DFT results

| crystal | symmetry | method | remark | ΔE$_f$ [eV/atom] |
|---|---|---|---|---|
| TiSi$_3$C$_4$ | Amm2 | WC | doubtful: it includes the strain energy of another functional's geometry | -0.12 |
| ScMgLa2 | Pmm2 | PET-OMat-S (machine-learned potential) | - | 0.05 |
| SrLu2S4 | Fd-3m | SOGGA | - | -1.97 |
| stannite-type CoCu$_2$SiS$_4$ | - | PBEsol | not the ground state | -0.43 |
| In$_3$Ca$_3$S$_3$I$_2$Cl | Cm | rVV10 | - | -1.54 |
| Sn2S3Te | Pm | rev-vdW-DF2 | - | -0.32 |
| Zn$_4$MgS$_2$Se$_3$ | R3m | PBEsol | - | -0.84 |
| LaBa$_2$SbO$_6$ | Fm$\bar{3}$m | optB88-vdW | - | -2.93 |
| Ir2PdSi2 | P4/mbm | r²SCAN | - | -0.57 |
| IrRu$_2$Ti$_3$ | P4/mmm | HSE06 | - | -0.99 |
| AlGa$_3$AsP$_3$ | Pmm2 | HSE06 | doubtful: it includes the strain energy of another functional's geometry | -0.54 |
| ordered ReS0.75Se1.25 | P3m1, #156 | r2SCAN+D3(BJ) | - | -0.24 |
| InGe | Fd$\bar{3}$m | r²SCAN | - | 0.35 |
| La$_2$MgSiO$_6$ | R$\bar{3}$ | r2SCAN+D3(BJ) | - | -3.51 |
| Ga$_4$Re$_3$MnSi$_4$ | I4mm | SOGGA11 | - | -0.20 |
| In$_2$ScKBr$_6$ | R3 | r²SCAN | - | -1.58 |